Task: estimate the PBEsol on HSE06 geometries result for a pair made of a substitutional Mn impurity at the Ga site and a substitutional Sc impurity at the Ga site (Mn_Ga–Sc_Ga) in wurtzite GaN (P6_3mc, No. 186) (charge +1, spin 3/2, about Cs symmetry, nucleus: Sc with 4 N at 2.04 to 2.12 Å, part of the defect, 3.16 Å from the atom with the most spin) (remark: transition-metal guests' couplings missed their lab check).
Answer: isotropic ⁴⁵Sc hyperfine coupling constant A_iso 3.92 MHz and axial anisotropic part b of the scandium-45 hyperfine tensor (A∥ = a + 2b) 0.62 MHz

Q: What does r2SCAN on HSE06 geometries give for Sc on Zr's site next to interstitial H in monoclinic ZrO2 (P21/c) (charge -1, spin 1/2, about C1 symmetry, nucleus: Sc with 7 O at 2.09 to 2.23 Å and 1 H at 2.27 Å, part of the defect, 4.18 Å from the atom with the most spin) (remark: transition-metal guests' couplings missed their lab check; this charge is never the stable one)?
A: The isotropic ⁴⁵Sc hyperfine coupling constant A_iso is 1.29 MHz and the axial anisotropic part b of the scandium-45 hyperfine tensor (A∥ = a + 2b) is 0.49 MHz.

Q: What does r2SCAN on HSE06 geometries give for a pair made of a substitutional Sc impurity at the Si site and a F interstitial defect (Sc_Si–F_i) in 4H-CSi (4H polytype, charge +1, spin 1/2, on the quasi-cubic site of Si, about Cs symmetry, nucleus: Sc with 1 F at 1.88 Å, 4 C at 2.06 to 2.20 Å and 3 Si at 2.60 Å, part of the defect, 2.17 Å from the atom with the most spin) (remark: transition-metal guests' couplings missed their lab check)?
A: The isotropic ⁴⁵Sc hyperfine coupling constant A_iso is 36.8 MHz and the axial anisotropic part b of the scandium-45 hyperfine tensor (A∥ = a + 2b) is 27.8 MHz.